First-principles data

We ran ωB97M-V//ωB97X-D3(BJ) on the gas-phase ion-pair formation e⁻ + Hf(SiMe3)Cl3 → HfCl3⁻ + SiMe3⁺ + e⁻ (remark: not checked against measurements) and found that its 0 K thermochemical limit for the reaction is 7.46 eV.
When a Ga atom (neighbours O at 1.78, 1.84 and 1.85 Å; nearest metal In at 2.88 Å; 4.68 Å from the defect) with the most spin in its sphere at an O vacancy holding one H (charge 0; as H on metal; the missing O was bonded to 1 In and 2 Ga; nearest metals Ga at 1.6 Å, Ga at 1.7 Å, In at 2.9 Å, Ga at 3.1 Å and Ga at 3.2 Å) in In-Ga-O in the amorphous phase (In:Ga at. ratio 1:2) is calculated with r2SCAN meta-GGA (remark: not checked against measurements; a learned potential made the glass; this method's Ga and In couplings were 30 to 70% too small in two measured radicals; the isotropic part lacks core polarization; this form is never the stable one in HSE06), the isotropic hyperfine coupling a_iso of gallium-69 is 1564 MHz, the principal value of A(⁶⁹Ga) with the smallest magnitude is 1486 MHz, the ⁶⁹Ga hyperfine coupling A_yy (intermediate-magnitude principal value) is 1488 MHz and the largest-magnitude principal value of the ⁶⁹Ga hyperfine tensor is 1719 MHz.